Au2In3Sb [P-4m2], Zn substituting for Au, 1 in 8 by SevenNet-l3i5 (machine-learned potential) => substitutional energy 0.66 eV
Zn4As2Se [Cmcm], Ge_As (6-fold site), 1 in every 8 substituted by r2SCAN+rVV10+SOC (remark: doubtful: it includes the strain energy of another functional's geometry) => substitutional energy 1.44 eV
AgAl7 [Fm-3m], Sn_Al (next to 2 Ag and 10 Al), 1 in every 28 substituted by DFT-HSE06 => substitutional energy 0.66 eV
SiO2 [P6322], Au_Si, 1 in every 12 substituted by DFT-HSE06 => substitutional energy 13.98 eV